First-principles data

When TaNb₅C₆ (space group P6̄) (-2% (0001) biaxial strain) is calculated with DFT (PBEsol) (remark: doubtful: the cells may differ in a second way, such as a distortion that only some of them made, so their differences needn't come from the stated change), the density of states within about 0.4 eV of the Fermi level is 0.522 states/eV per atom, the energy relative to the unstrained cell is 10.42 meV/atom and the mean in-plane stress, positive in tension is -7.047 GPa. We ran SevenNet-0 (machine-learned potential) on V₂NbN₃ (space group P6̄) and found that its formation energy is -0.78 eV/atom. When ZrNbSi₂ (space group Pmmm) is calculated with DFT (PBE), the formation energy is -0.43 eV/atom. We ran DFT (r2SCAN) on La₂Ag₄MgCd (space group P4/mmm) and found that its density of states within about 0.2 eV of the Fermi level is 0.936 states/eV per atom. When nickel(II) stannate (space group R3c) is calculated with SevenNet-l3i5 (machine-learned potential), the lowest optical phonon at the zone centre (negative if imaginary) is 139.2 cm⁻¹. When WTiRu2O8 (space group P2/m) (+0.75% uniaxial strain along [001]) is calculated with DFT (PBEsol), the calculated band gap is 0.00 eV. When boron nitride (space group P6̄m2) (-1.5% (0001) biaxial strain) is calculated with GLLB-SC, the mean electron effective mass is 0.79 m_e. When zirconium(IV) selenide (space group Pa3̄) is calculated with GFN1-xTB (tight binding), the volume is 23.4 Å³/atom.